Compound; System; Method; Remark; Formation energy relative to 0.875 perovskite CaTiO3 + 0.125 perovskite LaAlO3 [meV per formula unit]
CaTiO3 (perovskite, 8 f.u. cell, 1 La in place of Ca, 1 Al in place of Ti); one SQS supercell, lattice and ions fully relaxed; LDA; not checked against measurements; 31.9